Calculated properties

compound, symmetry, system, method, remark, electron affinity [eV], measured
ordered Hf₀.₅Ti₀.₅O₂(001), "C2/m, monoclinic", film thickness 21.6 Å, DFT (PBE), -, 3.6, -
ordered ZrNCl₀.₅Br₀.₅, -, nanosheet, HSEsol, doubtful, 4.6, -
C2 Si1 Zr1(112̄0), "R3m, rhombohedral", film thickness 6.6 Å, DFT-LDA, -, 3.2, -
gamma-TaNO(100), -, film thickness 18.6 Å, HSE06@PBE, -, 4.0, -
GeSe (germanium monoselenide), -, nanosheet, DFT (PBEsol), -, 3.4, -
H1 In1 O2(100), "Pmn2₁, orthorhombic", film thickness 6.7 Å, HSE06@PBE, -, 4.9, -
Ga2NAs, P3m1, "(11-20) surface, 7.1 Å film", DFT (PBEsol), -, 4.4, -
Al1 As1 In2 Sb2(112̄0), "P3m1, trigonal", film thickness 6.7 Å, DFT (PBEsol), -, 4.5, -
In1 Sb3 Se4 Te2, -, nanosheet, SCAN, doubtful, 4.8, -
ordered Ga₀.₂Al₀.₈As(100), "Imm2, orthorhombic", film thickness 6.0 Å, DFT (PBEsol), -, 5.1, -
ordered In₀.₅Ga₀.₅Se₀.₅Te₀.₅, "Cm, monoclinic", "nanosheet, N = 2 layers", rev-vdW-DF2, doubtful, 4.7, -
C (carbon), "Fd3̄m, cubic", "(111) face, H-passivated thin film, t = 12.3 Å", r2SCAN meta-GGA, -, 0.4, -
Bi2Cl3I3, -, sheet, DFT (PBE), doubtful, 4.0, -
PdSeO3, -, sheet, DFT (PBE), -, 4.3, -
ordered Mg₀.₅Cd₀.₅Se(110), "I4̄2d, tetragonal", film thickness 8.5 Å, r2SCAN meta-GGA, -, 3.8, -
cubic mercuric telluride(110), "F4̄3m, cubic", film thickness 13.8 Å, DFT (PBEsol), -, 4.6, HgTe (F-43m): electron affinity = 5.5 eV